Simulation summary

RPBE//r²SCAN+rVV10 run on β-Si₃N₄(0001) surface with 6.0 NH₂/nm² and 6.0 NH/nm², reaction N-H* + B(OMe)3 → N-B(OMe)2* + MeOH (first ligand exchange), slab area 1.50 nm² per cell (remark: r2SCAN+rVV10 missed its lab check on barriers) finished: E(TS) − E(adsorbed reactants) = 1.79 eV, ΔE_TS (vs. separated reactants) = 2.06 eV, reverse activation energy relative to the adsorbed products = 1.32 eV, overall energy barrier including desorption (largest rise from any state to a subsequent one) = 2.06 eV
PW6B95-D3(BJ)//ωB97X-D3(BJ) run on gas-phase abstraction Rh(MeCp)(chd) + H → Rh(cyclo[CH2CHCHCHCHCH])(MeCp) + H2, chd: 1,3-cyclohexadiene (remark: the same calculation in ωB97M-V missed its lab check on transition metals' reaction enthalpies) finished: ΔH_r(T = 298 K) = -97.6 kJ/mol
PBEsol ΔSCF on r²SCAN+rVV10 geometries run on bare Mo(110), C atom (bonded to 3 H, and to 3 Mo of the surface) of intact adsorbed CH3, coverage 0.89 per nm² finished: C 1s binding energy (referenced to the Fermi level, calibrated to one measured line) = 284.30 eV
RPBE//rev-vdW-DF2 run on bond scission step Si₂H₆* → SiH₃SiH₂* + H* on the Ni/Si-terminated (111) facet of NiSi at an initial coverage of 6.9 Cl* per nm², cell cross-section 1.16 nm^2 (remark: the surface itself rearranges; the reactant is unbound in this method, so this means little) finished: transition-state energy relative to the adsorbed reactant = 0.31 eV
r²SCAN molecular dynamics run on fluorinated α-phase Al₂O₃(0001), 5.1 terminal and 5.1 bridging fluorine atoms per square nanometre, recoil ejection of AlF2 from the surface, 14.82 eV recoil along the outward surface normal applied to AlF₂ as a unit, bridging ligands included, 2 Al-O and 2 F-Al surface bonds, Al 1.61 Å beneath the topmost atom, 1.37 nm² supercell, T = 0 K, single MD trajectory finished: out-of-plane translational kinetic energy of the AlF₂ group at time 8.11 fs = 12.91 eV, out-of-plane translational kinetic energy of the AlF₂ group at time 16.72 fs = 9.63 eV, out-of-plane translational kinetic energy of the AlF₂ group at time 27.32 fs = 6.58 eV, out-of-plane translational kinetic energy of the AlF₂ group at time 40.53 fs = 4.36 eV, out-of-plane translational kinetic energy of the AlF₂ group at time 54.21 fs = 3.15 eV, out-of-plane translational kinetic energy of the AlF₂ group at time 72.61 fs = 2.28 eV
r²SCAN run on a-InZnO (In:Zn = 1:5), O atom (bonded to 1 In and 3 Zn; 2.98 Å from the defect) at an O vacancy holding two H (charge +2; as one H on metal and a hydroxyl; the missing O was bonded to 2 In and 2 Zn; nearest metals Zn at 1.9 Å, Zn at 1.9 Å, In at 2.6 Å, In at 2.9 Å and Zn at 3.3 Å) (remark: such values missed their lab check; a learned potential made the glass) finished: NQCC C_Q for ¹⁷O = -3.71 MHz, electric field gradient asymmetry parameter = 0.33
LAK on r²SCAN geometries run on a-GaZnO (Ga:Zn = 1:5), Zn atom (bonded to 4 O at 1.90 to 2.07 Å) (the higher in coupling of 2 such), no defects, quench #5 (remark: such values missed their lab check; a learned potential made the glass) finished: ⁶⁷Zn quadrupolar coupling constant C_Q = 26.5 MHz
harmonic transition-state theory on rev-vdW-DF2 run on the reaction WO2Cl2* → WOCl2* + O* on Si-terminated tetragonal WSi2(112) precovered with 12.1 O per nm², 1.24 nm² cell (remark: this method missed its lab check on clean surfaces' barriers; the barrier may be far too high, as the path may not begin at the reactant's lowest pose; the surface itself rearranges; the layer rearranges into a higher form than its reference, and a lower one may exist; may include a further rebuilding of the surface; only an estimate, as no saddle converged; may be too fast, as any rise to the separated fragments isn't counted) finished: log10 of the probability of reaction per impinging gas molecule at 300 °C, provided the layer does not block it = -0.5